Computed values

1. Ni9PtV2 [No. 123]: r²SCAN mean Bader charge (V) 1.16 e, mean Bader charge (Ni) -0.18 e, mean Bader charge (Pt) -0.68 e
2. CuAg8In2 [C2/m]: r²SCAN mean Bader charge (Cu) 0.12 e, mean Bader charge (Ag) -0.11 e, mean Bader charge (In) 0.37 e
3. Mg3O20Ti9 [No. 1]: r2SCAN+U mean Bader charge (Mg) 1.77 e, mean Bader charge (Ti) 2.31 e, mean Bader charge (O) -1.31 e
4. In3Se [No. 166]: r2SCAN+rVV10 mean Bader charge (In) 0.31 e, mean Bader charge (Se) -0.92 e
5. IrTi2 [No. 63]: r²SCAN mean Bader charge (Ti) 0.99 e, mean Bader charge (Ir) -1.97 e
6. YVB4 [Pbam]: r²SCAN mean Bader charge (Y) 1.73 e, mean Bader charge (V) 1.13 e, mean Bader charge (B) -0.72 e
7. GeHfRh2 [No. 139]: r²SCAN mean Bader charge (Rh) -0.79 e, mean Bader charge (Hf) 1.71 e, mean Bader charge (Ge) -0.13 e
8. O6RhSr2Ta [No. 225]: r²SCAN mean Bader charge (Sr) 1.65 e, mean Bader charge (Rh) 1.46 e, mean Bader charge (Ta) 2.94 e, mean Bader charge (O) -1.28 e
9. CGaMn2 [No. 160]: r²SCAN mean Bader charge (Mn) 0.80 e, mean Bader charge (Ga) -0.24 e, mean Bader charge (C) -1.36 e
10. BaRh2Al9 [P6/mmm]: r²SCAN mean Bader charge (Ba) 1.21 e, mean Bader charge (Rh) -5.23 e, mean Bader charge (Al) 1.03 e
11. CoHoSn [No. 62]: r²SCAN mean Bader charge (Ho) 1.49 e, mean Bader charge (Co) -0.58 e, mean Bader charge (Sn) -0.90 e
12. Cu9Mg2Sm [No. 194]: r²SCAN mean Bader charge (Sm) 1.53 e, mean Bader charge (Mg) 1.55 e, mean Bader charge (Cu) -0.51 e
13. AgRbSe4 [No. 19]: r2SCAN+rVV10 mean Bader charge (Rb) 0.82 e, mean Bader charge (Ag) 0.27 e, mean Bader charge (Se) -0.27 e
14. B4RhYb [No. 55]: r²SCAN mean Bader charge (Yb) 1.55 e, mean Bader charge (Rh) -0.10 e, mean Bader charge (B) -0.36 e
15. ScZn2 [Imma]: r²SCAN mean Bader charge (Sc) 1.54 e, mean Bader charge (Zn) -0.77 e
16. GePd8Ti2 [No. 71]: r²SCAN mean Bader charge (Ti) 1.57 e, mean Bader charge (Pd) -0.46 e, mean Bader charge (Ge) 0.52 e